{"compound": "MoCl5* on Si-terminated tetragonal MoSi2(112) precovered with 16.9 Si*/nm²", "system": "1.24 nm² surface supercell", "method": "rev-vdW-DF2", "remark": "the surface itself rearranges; the layer rearranges into a lower form than its reference; the layer has a lower arrangement that the search missed", "shortest bond from adsorbate Mo to surface Si [Å]": 2.53, "shortest bond from adsorbate Cl to surface Si [Å]": 2.18, "longest Mo-Cl bond length within the adsorbate [Å]": 2.71}